[CCSD(T)//ωB97X-D3(BJ)] gas-phase ligand-exchange reaction TiBr4 + SiH2I2 → TiBr3I + SiH2BrI (remark: not checked against measurements): enthalpy change of the reaction at 298 K = -2.1 kJ/mol
[DFT (r2SCAN)] monoclinic ZrO2 in P21/c, Te on O's site, on the O site with 4 Zr neighbours at a mean 2.21 Å, net spin 1 μB at charge +3 and 0 μB at charge +2, in a metastable form at charge +2 (remark: it has rearranged away from the named sites; one charge is never the lowest (negative U); this method missed its lab check): (3+/2+) triple donor level above the valence band = 1.74 eV, (3+/2+) triple donor level below the conduction band = 2.42 eV